PBEsol predicts that Mn [Im3̄m, No. 229] (remark: not the ground state) has a bulk modulus of 263 GPa. As measured, Mn (I-43m) has a bulk modulus of 124 GPa (compressibility).